{"compound": "HfO₂(001) (monoclinic, fluorinated, bridging F: 7.6 nm⁻²)", "system": "surface Hf atom (bonded to 4 O and 2 F, and to F of the adsorbate; 1.5 Å below the adsorbate-free surface's top heavy atom) beside reacted NF3 (split into NO (with O from the slab, with no bond to the surface) and 3 × F (on Hf)), adsorbed at a surface density of 0.95 × 10¹⁴ per cm²", "method": "HSE06 ΔSCF on r2SCAN+rVV10 geometries", "remark": "its lab check passed, but had no case like this; one of several forms of this termination; the surface is metastable, as it has a lower form; its calibration, in a metal, may not carry over; other products may be lower; less sure for a transition metal in a compound", "BE(Hf 4f7/2) relative to E_vac of the surface prior to adsorption (single-line experimental calibration) [eV]": 23.65}